When Nb0.8Ru0.2 (alloy, Im-3m) is measured, the Debye temperature is 330 K. According to HSE06, Nb4Ru (No. 166) has a Debye temperature derived from elastic moduli of 371.9 K.

At the r²SCAN level, B19 VPt (remark: doubtful: the average over energy may be far from the value at the Fermi level itself, and can even change the other way) shows an electronic density of states near the Fermi level (within about 0.2 eV) of 0.954 states/eV per atom.

According to B1WC, AlNbO4 (F-43m) (remark: without LO-TO splitting) has a maximum zone-center phonon frequency (no LO-TO splitting) of 1061 cm-1.

According to PBEsol, CsRbMg2Cl6 (No. 225) has a formation enthalpy of -2.00 eV/atom.

According to r²SCAN, Ga2TeSSe (Cc) has a calculated direct band gap of 2.151 eV.

Experimentally, Si0.75Ge0.25 (alloy, amorphous) has a thermal conductivity of 0.76 W/(m K) (298 K, sputtered film, out-of-plane), a thermal conductivity of 0.76 W/(m K) (298 K, cross-plane, sputtered film) and a thermal conductivity of 0.76 W/(m K) (film, differential 3-omega). According to PET-OMAD-S (machine-learned potential), GeSi3 (No. 115) has an average lattice thermal conductivity at 300 K of 65.34 W m⁻¹ K⁻¹, a κ_lat ⊥ c at 300 K of 68.42 W m⁻¹ K⁻¹, a c-axis component of the lattice thermal conductivity tensor at 300 K of 59.20 W m⁻¹ K⁻¹ and an orientation-averaged phonon thermal conductivity at 300 K for isotopically pure material of 71.98 W m⁻¹ K⁻¹.

Experiment gives HfSe2 (P-3m1) a band gap of 1.13 eV. According to SG4, hafnium diselenide (HfSe2) (No. 70) (remark: doubtful: the gap is so narrow that the bands may be crossed or inverted) has a calculated energy gap of 0.10 eV.

At the PET-MAD-S 1.6 (machine-learned potential) level, Ti6Cd2Cu (No. 69) (uniaxially strained by +2.25% along [010]) shows an atomic volume of 17.2 Å^3/atom.

According to optPBE-vdW, YSeCl (No. 59) has a highest Γ-point phonon frequency of the simulation cell of 252.8 cm-1.

At the r2SCAN+D3(BJ)+SOC level, Pt3Sb (No. 194) shows a formation enthalpy of -0.07 eV/atom.

According to PBEsol, YGa (Cmcm) (remark: without LO-TO splitting) has a maximum zone-center phonon frequency (no LO-TO splitting) of 204 cm-1.

According to HSE06, Rb2ZnSiTe4 (No. 121) has a calculated direct band gap of 2.118 eV.

At the r²SCAN level, ScZrMo4 (No. 216) shows a calculated density of 7.938 g/cc, an average nearest-neighbor distance of 2.830 Å, a lattice parameter a of 7.577 Å and a mean distance between the zirconium site and the 16 closest atoms of 3.177 Å.

At the HSE06 level, V4In3 (No. 191) (remark: not the ground state; doubtful) shows an electronic density of states near the Fermi level (within about 0.2 eV) of 0.690 states/eV per atom.

According to LDA, chromium ditelluride (CrTe2) (No. 205) (remark: doubtful: it includes the strain energy of another functional's geometry) has a formation enthalpy of 0.06 eV/atom.

According to HSE03, PdAlSn (No. 216) has an atomic volume of 19.5 Å^3/atom.